Computed values

r2SCAN gives CaCo₂Ga₅ (Immm, #71) a bare Drude plasma energy of 4.18 eV, a smallest principal Drude plasma energy ħω_p of 3.74 eV, a first (lowest) plasmon energy of 14.06 eV, a −ε′/ε″ (633 nm) of 0.09, an αs (opaque sample) of 42 % and a T_lum (film thickness 10 nm) of 31 %. r2SCAN predicts that Pd8Bi2Se (Immm) has a bare Drude plasma energy of 3.68 eV, a smallest principal Drude plasma energy ħω_p of 2.54 eV, a −ε′/ε″ (633 nm) of 0.28, an αs (opaque sample) of 41 %, a T_lum (film thickness 10 nm) of 29 % and a hyperbolic bandwidth of 0.00 eV. r2SCAN gives ScPt₉In₂ (P4/mmm, #123) a bare Drude plasma energy of 4.06 eV, a smallest principal Drude plasma energy ħω_p of 3.55 eV, a first (lowest) plasmon energy of 23.13 eV, an αs (opaque sample) of 39 %, a T_lum (film thickness 10 nm) of 12 % and a hyperbolic bandwidth of 0.00 eV. r2SCAN gives Sc₃Ni₂IrSn₃ (P-62m, #189) a bare Drude plasma energy of 3.18 eV, a smallest principal Drude plasma energy ħω_p of 1.71 eV, a first (lowest) plasmon energy of 10.92 eV, an αs (opaque sample) of 49 %, a T_lum (film thickness 10 nm) of 18 % and a hyperbolic bandwidth of 0.36 eV. r2SCAN predicts that Ca₃Ag₇Ga₄ (C2/m, #12) has a bare Drude plasma energy of 4.27 eV, a smallest principal Drude plasma energy ħω_p of 3.69 eV, a first (lowest) plasmon energy of 10.70 eV, a −ε′/ε″ (633 nm) of 0.87, an αs (opaque sample) of 29 % and a T_lum (film thickness 10 nm) of 30 %. r2SCAN predicts that Ti₂Mn₃Ge (P6₃/mmc, #194) has a bare Drude plasma energy of 2.24 eV, a first (lowest) plasmon energy of 18.71 eV, a −ε′/ε″ (633 nm) of 0.01, an αs (opaque sample) of 42 %, a T_lum (film thickness 10 nm) of 21 % and an interband ε2 averaged over 800–2500 nm of 43. r2SCAN predicts that Mg₃InGa₃ (C2/m, #12) has a bare Drude plasma energy of 4.47 eV, a smallest principal Drude plasma energy ħω_p of 3.82 eV, a first (lowest) plasmon energy of 12.57 eV, a −ε′/ε″ (633 nm) of 0.36, an αs (opaque sample) of 28 % and a T_lum (film thickness 10 nm) of 10 %. r2SCAN+rVV10 gives Bi₃Te₄ (Cmmm, #65) a bare Drude plasma energy of 5.29 eV, a smallest principal Drude plasma energy ħω_p of 5.03 eV, a first (lowest) plasmon energy of 1.01 eV, a transparency bandwidth above the plasmon resonance of 0.00 eV, a −ε′/ε″ (633 nm) of 0.17 and an αs (opaque sample) of 37 %. r2SCAN gives LaAuGe₃ (I4mm, #107) a bare Drude plasma energy of 5.22 eV, a smallest principal Drude plasma energy ħω_p of 2.87 eV, a first (lowest) plasmon energy of 13.72 eV, a −ε′/ε″ (633 nm) of 0.23, an αs (opaque sample) of 35 % and a T_lum (film thickness 10 nm) of 15 %. r2SCAN gives ThMn₂Ge₂ (I4/mmm, #139) a bare Drude plasma energy of 2.36 eV, a smallest principal Drude plasma energy ħω_p of 1.98 eV, a first (lowest) plasmon energy of 15.71 eV, an αs (opaque sample) of 49 %, a T_lum (film thickness 10 nm) of 22 % and a hyperbolic bandwidth of 0.00 eV. r2SCAN gives Mg₂Rh₅GaB₂ (P4/mbm, #127) a bare Drude plasma energy of 4.14 eV, a smallest principal Drude plasma energy ħω_p of 3.32 eV, a first (lowest) plasmon energy of 17.13 eV, an αs (opaque sample) of 44 %, a T_lum (film thickness 10 nm) of 29 % and a hyperbolic bandwidth of 0.00 eV. r2SCAN predicts that LaMg₂Cu₂ (C2/m, #12) has a bare Drude plasma energy of 4.23 eV, a smallest principal Drude plasma energy ħω_p of 3.55 eV, a first (lowest) plasmon energy of 11.07 eV, a −ε′/ε″ (633 nm) of 0.63, an αs (opaque sample) of 33 % and a T_lum (film thickness 10 nm) of 31 %. r2SCAN gives ZnGa5Al (P4/mmm) a bare Drude plasma energy of 9.35 eV, a smallest principal Drude plasma energy ħω_p of 8.16 eV, a first (lowest) plasmon energy of 13.82 eV, a −ε′/ε″ (633 nm) of 1.6, an αs (opaque sample) of 13 % and a T_lum (film thickness 10 nm) of 7 %. r2SCAN predicts that Cu3Ga (P63/mmc) has a bare Drude plasma energy of 8.23 eV, a smallest principal Drude plasma energy ħω_p of 7.75 eV, a first (lowest) plasmon energy of 13.73 eV, a −ε′/ε″ (633 nm) of 2.4, an αs (opaque sample) of 22 % and a T_lum (film thickness 10 nm) of 50 %. r2SCAN gives alpha-Hf a bare Drude plasma energy of 4.28 eV, a smallest principal Drude plasma energy ħω_p of 4.21 eV, a first (lowest) plasmon energy of 9.27 eV, an αs (opaque sample) of 43 %, a T_lum (film thickness 10 nm) of 17 % and a hyperbolic bandwidth of 0.00 eV. r2SCAN predicts that La₆Zn₅Si (Cmmm, #65) has a bare Drude plasma energy of 2.64 eV, a smallest principal Drude plasma energy ħω_p of 2.32 eV, a first (lowest) plasmon energy of 12.05 eV, a −ε′/ε″ (633 nm) of 0.29, an αs (opaque sample) of 39 % and a T_lum (film thickness 10 nm) of 23 %. r2SCAN gives Ca₂YAu₃ (Cmmm, #65) a bare Drude plasma energy of 5.43 eV, a smallest principal Drude plasma energy ħω_p of 4.46 eV, a first (lowest) plasmon energy of 11.07 eV, a −ε′/ε″ (633 nm) of 1.7, an αs (opaque sample) of 32 % and a T_lum (film thickness 10 nm) of 64 %. r2SCAN gives AgTa₄S₈ (P6₃/mmc, #194) a bare Drude plasma energy of 2.10 eV, a smallest principal Drude plasma energy ħω_p of 0.73 eV, a first (lowest) plasmon energy of 1.20 eV, a transparency bandwidth above the plasmon resonance of 0.00 eV, an αs (opaque sample) of 71 % and a T_lum (film thickness 10 nm) of 68 %. r2SCAN gives cubic perovskite BaBiO₃ a bare Drude plasma energy of 4.06 eV, a first (lowest) plasmon energy of 1.80 eV, an interband threshold energy Eib of 2.73 eV, a transparency bandwidth above the plasmon resonance of 0.93 eV, an αs (opaque sample) of 51 % and a T_lum (film thickness 10 nm) of 96 %. r2SCAN predicts that Mn₂Fe₃Ga₃ (Pmmm, #47) has a bare Drude plasma energy of 4.66 eV, a smallest principal Drude plasma energy ħω_p of 4.00 eV, a first (lowest) plasmon energy of 17.37 eV, a −ε′/ε″ (633 nm) of 0.03, an αs (opaque sample) of 40 % and a T_lum (film thickness 10 nm) of 24 %. r2SCAN+rVV10 gives Ta₂PdSe₄S₂ (C2/m, #12) a bare Drude plasma energy of 1.62 eV, a smallest principal Drude plasma energy ħω_p of 0.35 eV, a first (lowest) plasmon energy of 20.53 eV, an αs (opaque sample) of 65 %, a T_lum (film thickness 10 nm) of 40 % and a hyperbolic bandwidth of 0.20 eV. r2SCAN predicts that PrNi₂Si₂ (I4/mmm, #139) has a bare Drude plasma energy of 4.90 eV, a smallest principal Drude plasma energy ħω_p of 4.51 eV, a first (lowest) plasmon energy of 16.07 eV, a −ε′/ε″ (633 nm) of 0.00, an αs (opaque sample) of 45 % and a T_lum (film thickness 10 nm) of 45 %. r2SCAN predicts that LaPd₄ZnAl₂ (R-3m, #166) has a bare Drude plasma energy of 4.98 eV, a smallest principal Drude plasma energy ħω_p of 4.03 eV, a first (lowest) plasmon energy of 11.52 eV, a −ε′/ε″ (633 nm) of 1.3, an αs (opaque sample) of 31 % and a T_lum (film thickness 10 nm) of 42 %. r2SCAN predicts that Mg3IrGa3 (C2/m) has a bare Drude plasma energy of 4.96 eV, a smallest principal Drude plasma energy ħω_p of 3.25 eV, a first (lowest) plasmon energy of 14.51 eV, a −ε′/ε″ (633 nm) of 0.55, an αs (opaque sample) of 32 % and a T_lum (film thickness 10 nm) of 26 %. r2SCAN gives Li₂Ga (Cmcm, #63) a bare Drude plasma energy of 5.45 eV, a smallest principal Drude plasma energy ħω_p of 4.55 eV, a first (lowest) plasmon energy of 12.36 eV, an αs (opaque sample) of 46 %, a T_lum (film thickness 10 nm) of 30 % and a hyperbolic bandwidth of 0.00 eV. r2SCAN predicts that GaHf3N2 (P63/mmc) has a bare Drude plasma energy of 3.18 eV, a smallest principal Drude plasma energy ħω_p of 2.99 eV, a first (lowest) plasmon energy of 15.81 eV, a −ε′/ε″ (633 nm) of 0.10, an αs (opaque sample) of 40 % and a T_lum (film thickness 10 nm) of 18 %. r2SCAN gives Sc₃Hf₄ZrN₈ (R-3m, #166) a bare Drude plasma energy of 6.71 eV, a smallest principal Drude plasma energy ħω_p of 6.59 eV, a first (lowest) plasmon energy of 2.73 eV, a transparency bandwidth above the plasmon resonance of 0.26 eV, a −ε′/ε″ (633 nm) of 8.1 and an αs (opaque sample) of 19 %. r2SCAN gives Sc₆GeC₂S₃ (C2/m, #12) a bare Drude plasma energy of 2.11 eV, a smallest principal Drude plasma energy ħω_p of 1.87 eV, a first (lowest) plasmon energy of 18.62 eV, an αs (opaque sample) of 62 %, a T_lum (film thickness 10 nm) of 38 % and a hyperbolic bandwidth of 0.00 eV. r2SCAN predicts that Ti₂CoAl₃ (P6₃/mmc, #194) has a bare Drude plasma energy of 2.49 eV, a smallest principal Drude plasma energy ħω_p of 2.39 eV, a first (lowest) plasmon energy of 17.65 eV, an αs (opaque sample) of 43 %, a T_lum (film thickness 10 nm) of 21 % and a hyperbolic bandwidth of 0.00 eV. r2SCAN predicts that Hf₅Sn₂C₃ (R-3m, #166) has a bare Drude plasma energy of 4.75 eV, a smallest principal Drude plasma energy ħω_p of 3.09 eV, a first (lowest) plasmon energy of 19.01 eV, an αs (opaque sample) of 46 %, a T_lum (film thickness 10 nm) of 27 % and a hyperbolic bandwidth of 0.00 eV. r2SCAN+rVV10 predicts that BaCaRh₂Si₂ (P4mm, #99) has a bare Drude plasma energy of 2.90 eV, a smallest principal Drude plasma energy ħω_p of 2.84 eV, a first (lowest) plasmon energy of 11.29 eV, an αs (opaque sample) of 51 %, a T_lum (film thickness 10 nm) of 37 % and a hyperbolic bandwidth of 0.00 eV. r2SCAN gives La₂Ni₃RhGa₄ (P-4m2, #115) a bare Drude plasma energy of 3.91 eV, a smallest principal Drude plasma energy ħω_p of 2.70 eV, a first (lowest) plasmon energy of 13.47 eV, a −ε′/ε″ (633 nm) of 0.20, an αs (opaque sample) of 38 % and a T_lum (film thickness 10 nm) of 26 %.